Calculated properties

| Compound | Space group | System | Method | Average volume per atom [Å³/atom] |
|---|---|---|---|---|
| Si1 Zn2 | Fm-3m | +1% biaxial strain in the (001) plane | r2SCAN+D4 | 16.5 |
| Ge2 Ir2 Sr1 | I4/mmm | - | rev-vdW-DF2 | 19.3 |
| In6AlAs6Sb | R3m | - | HISS+SOC | 27.9 |
| Pb3 S1 Se3 Zn1 | Amm2 | - | PBEsol | 26.7 |
| C4 Hf3 Nb1 | Pmmm | - | optB88-vdW | 12.2 |
| Ru2 Sc1 Zr1 | Fm-3m | - | LDA | 15.9 |
| Rb1 Sc1 Te2 | R-3m | - | r2SCAN | 34.4 |
| Be1 Na1 P1 | P-6m2 | - | r2SCAN | 17.3 |
| Hg2 Pd1 Y3 | P-3m1 | - | r2SCAN+SOC | 23.9 |
| N2 O1 S3 | Cc | at 4 GPa | HSE06+D3(BJ) | 15.0 |
| Xe | P63/mmc | at 4.5 GPa | vdW-DF3-opt1 | 39.6 |
| ordered VMo0.5W0.5 | Pmmm | - | r2SCAN+SOC | 14.5 |
| Pd1 Pt1 Zn1 | I4mm | - | PBEsol | 14.1 |
| CaRhN | P42/mmc | - | r2SCAN+SOC | 16.0 |
| O4 Si1 Ti1 | Cmmm | at 5 GPa | PET-OMAD-S (machine-learned potential) | 8.9 |
| ordered In0.5Ga0.25Al0.25Sb0.75P0.25 | Cm | - | PBEsol | 29.3 |